First-principles data

1. Ga2AlSbAs2 in No. 21: HISS (remark: doubtful: the cell and its end members may not have kept one structure) alloy formation enthalpy from the F222 parent compounds Ga2AlSb3 and Ga2AlAs3 31.68 meV/atom
2. Ga4Al2SbAs5 in No. 5: DFT (r2SCAN) (remark: doubtful: the cell and its end members may not have kept one structure) alloy formation enthalpy from the F222 parent compounds Ga2AlSb3 and Ga2AlAs3 13.54 meV/atom